## ordered Sn0.5Ge0.5S2 [I-4, No. 82], Bi incorporated on the Ge sublattice (BiGe), 1 in every 5 substituted
GGA-PBEsol results
cell length a: 5.684 Å
c lattice constant: 9.708 Å
average distance from the impurity site to the 4 nearest atoms: 2.599 Å
ΔV_atom/V_atom: 2.827 %